{"formula": "gas-phase dissociation CoMe⁻ → Co + CH3⁻", "xc": "ωB97M-V//ωB97X-D3(BJ)", "remark": "not checked against measurements; the double hybrid and the other functionals disagree; a ground state's spin is unsure", "ΔE of dissociation at 0 K [eV]": 3.06}
{"formula": "one platinum atom incorporated on the aluminum sublattice of IrAl at 4.4 Å below the Al/Ir-terminated (110) face", "xc": "RPBE on rescaled rev-vdW-DF2 geometries", "remark": "the same calculation in rev-vdW-DF2 missed its lab check on pure metals", "substitution energy of Pt for Al relative to bulk Pt and bulk Al [eV]": 3.34}
{"formula": "gas-phase reaction Ru(CO)4(NH3) → Ru(CO)4 + NH3", "xc": "ωB97M-V//PBE0-D3(BJ)", "remark": "this method missed its lab check", "bond dissociation enthalpy, ΔH_298 [kJ mol⁻¹]": 88.4, "reaction Gibbs free energy at 298 K and 1 bar [kJ mol⁻¹]": 44, "reaction Gibbs free energy at 500 K and 1 bar [kJ mol⁻¹]": 13, "reaction Gibbs free energy at 700 K and 1 bar [kJ mol⁻¹]": -18}
{"formula": "wurtzite AlN", "sg": "P63mc", "case": "P on Al's site, charge -2, P relaxed off the site, no free-carrier scattering, 1e20 defects/cm³", "xc": "r²SCAN + T-matrix and Boltzmann transport", "remark": "this method missed its lab check on dopants that give free carriers; the defect's scattering is probably a little low", "in-plane (⊥ c) lattice thermal conductivity at 300 K [W/mK]": 94.4, "lattice contribution to the thermal conductivity in the c direction at 300 K [W/mK]": 102}
{"formula": "amorphous multicomponent oxide with In, Ga and Zn cations in a mole ratio of 3:1:2", "case": "O atom (bonded to 3 In and 1 Zn; 3.86 Å from the defect) at interstitial H (charge -1; as H on metal; nearest metals In at 1.7 Å, In at 3.1 Å, In at 3.3 Å, Ga at 3.6 Å and Zn at 3.7 Å)", "xc": "HSE06 on r²SCAN geometries", "remark": "such values missed their lab check; a learned potential made the glass; usually not the lowest form at this charge", "¹⁷O NMR quadrupolar coupling parameter C_Q [MHz]": -3.63}
{"formula": "an isolated pair of neutral Ga and Mo atoms", "case": "lowest electronic state found, head-on collision, by centre-of-mass energy", "xc": "scalar-relativistic Hartree-Fock", "remark": "not checked against measurements", "minimum approach distance at an energy of 1 eV [angstrom]": 2.259, "minimum approach distance at an energy of 3 eV [angstrom]": 2.007, "minimum approach distance at an energy of 10 eV [angstrom]": 1.690, "minimum approach distance at an energy of 30 eV [angstrom]": 1.397, "minimum approach distance at an energy of 100 eV [angstrom]": 1.094, "minimum approach distance at an energy of 300 eV [angstrom]": 0.839}
{"formula": "amorphous InGaZnO4", "case": "O atom (bonded to 2 In and 2 Zn; 3.32 Å from the defect) at interstitial H (charge +1; as a hydroxyl; nearest metals Ga at 2.4 Å, Ga at 2.5 Å, Zn at 2.7 Å, Ga at 3.0 Å and Ga at 3.1 Å)", "xc": "LAK on r²SCAN geometries", "remark": "such values missed their lab check; a learned potential made the glass", "¹⁷O NMR quadrupolar coupling parameter C_Q [MHz]": 2.22}
{"formula": "a-Si₃N₄ with an areal density of 4.3 per nm² for NH₂ and 4.3 per nm² for NH", "case": "reaction [CH3O3S]* + HfCl4 → Cl* + [CH3O3S]HfCl3 at a full inhibitor layer of methanesulfonic acid (bound by MeSO3H + NH2* → CH3SO3* + NH3; 3.4 per nm²), less one molecule per cell,, in-plane cell area 1.16 nm²", "xc": "r²SCAN+rVV10", "remark": "one patch of a glass that a learned potential made; the slab has a lower form", "Bader atomic charge of the Si atom taking part in the reaction, at the transition state [e]": 3.17, "Bader atomic charge of the O atom taking part in the reaction, at the transition state [e]": -1.42, "Bader atomic charge of the Hf atom taking part in the reaction, at the transition state [e]": 2.52, "Bader atomic charge of the Cl atom taking part in the reaction, at the transition state [e]": -0.76}